- Sc₄SiAsSe₂ in P2/m: r2SCAN absorption of a small sphere in water (400 to 700 nm) 16 μm²/μm³, absorption of a small sphere in water (700 to 1350 nm) 6.4 μm²/μm³